Computed values

Calculations on Mn_6 on single-layer WS2 (without surface reaction) with rev-vdW-DF2 (remark: the same calculation in r2SCAN+rVV10 missed its lab check; the program warned about an electronic state; the flat form isn't level) yield an energy of the heaped or upright form less the flat-lying form of -1.73 eV.